am-InGaZnO4 with a surface OH concentration of 6.9 per nm², surface O atom (bonded to 2 Zn, and to Ti of the adsorbate; 0.3 Å below the adsorbate-free surface's top heavy atom) beside intact adsorbed TiCl4, areal coverage of 0.86 per square nanometer
functional: r²SCAN on r²SCAN+rVV10 geometries
remark: one small patch, and a learned potential made the glass; the surface is metastable, as it has a lower form; a bond of the surface opens
Q_Bader of O (ground state): -1.06 e
net Bader charge of the core-ionized oxygen atom, core-hole charge included: -0.69 e

α-cristobalite SiO2(101) with 4.9 single silanols per nm², surface O atom (bonded to H and Si, and to Hf of the adsorbate; level with the adsorbate-free surface's top heavy atom) beside reacted Hf(OEt)4 (turned into C8H21HfO4 (with H from the slab, on O)), coverage 0.61 per nm²
functional: r²SCAN on r²SCAN+rVV10 geometries
remark: other products may be lower
Q_Bader of O (ground state): -1.45 e
net Bader charge of the core-ionized oxygen atom, core-hole charge included: -0.86 e